Calculated properties

O-site F dopant in a-InGaZnO4, O site, bond lengths before defect formation: 1.81 Å to Ga, 2.00 Å to Zn, 2.10 Å to In, εF at CBM, vs. ½F2 and ½O2
functional: HISS
remark: a learned potential made the glass; not checked against measurements; one site in one model
E_form, charge state +1: -0.52 eV